First-principles data

| crystal | symmetry | method | result |
|---|---|---|---|
| InNb$_4$Rh$_5$ | P4/mmm, tetragonal | r²SCAN | plasma frequency 5.92 eV; root-mean-square Fermi velocity 5.54 ×10⁵ m/s; λ × ρ$_0$ 8.13 ×10⁻¹⁶ Ω m²; minimum plasma energy ħω_p 5.20 eV; ħω_p (max) 6.25 eV; ρλ along the most favorable axis 7.22 ×10⁻¹⁶ Ω m² |
| Ir$_4$ScY | F$\bar{4}$3m, cubic | r²SCAN | 4d orbital population per Y atom (occupied states) 2.2; occupied Y 4d band centre relative to E$_F$ -3.04 eV; 3d orbital population per Sc atom (occupied states) 1.8; occupied Sc 3d band centre relative to E$_F$ -2.52 eV; 5d orbital population per Ir atom (occupied states) 8.0; occupied Ir 5d band centre relative to E$_F$ -3.17 eV |
| La$_2$Na$_3$S$_6$Ti | C2/m, monoclinic | r²SCAN | conduction-band density-of-states effective mass 3.8 m_e; effective density of states at the conduction band edge at 300 K 1.9e+20 cm⁻³; ΔE to next CB (same spin) 0.02 eV; hole effective mass 15 m_e; valence-band density-of-states effective mass 15 m_e; effective density of states in the valence band at 300 K 1.5e+21 cm⁻³ |
| Bi$_2$BrHoO$_4$ | P4/mmm, tetragonal | r²SCAN | electron effective mass 0.27 m_e |